gaseous Co(acac)(C4H6)⁺, quartet, cation of: (acetylacetonato)(butadiene)cobalt by ωB97X-D3(BJ) (remark: a ground state's spin is unsure) -> shortest central atom–ligand distance d(Co–O) 1.854 Å, longest Co(center)–O(ligand) distance 1.876 Å, shortest central atom–ligand distance d(Co–C) 2.290 Å, longest Co(center)–C(ligand) distance 2.442 Å, smallest C4H6-Co-O angle 120 degrees, largest C4H6-Co-O angle 141 degrees